DFT results

SiO2/Si3N4, added Sb atom (bonded to 3 N at 2.06 to 2.18 Å; 6.6 Å into the amorphous Si3N4 from the interface) at a Si dangling bond (backed by three N) with Sb in place of the Si (charge 0; 6.6 Å into the amorphous Si3N4 from the interface) in a stack / r²SCAN ΔSCF on HSE06 geometries (remark: atoms' shifts narrowly missed their lab check; one small model of the interface) / Sb 3d core-electron binding energy shift (ΔCEBE) from gas-phase SbH3 (vacuum-level reference) to the solid (amorphous Si3N4 VBM reference) -6.89 eV